Computed values

fcc copper (110) surface beneath a thin melt-quenched layer of Al2O3, 51×10¹⁸ atoms/m² layer, arithmetic mean of 2 samples, lateral supercell area 108 Å² by r²SCAN (remark: a learned potential made the layer) -> mean interatomic distance of bonded Cu–Al pairs linking added atoms and substrate 2.73 angstrom, mean interatomic distance of bonded Cu–O pairs linking added atoms and substrate 2.08 angstrom